First-principles data

Ga<sub>3</sub>P<sub>2</sub>As (Cm, #8); GFN1-xTB (tight binding); volume per atom: 22.9 A^3/atom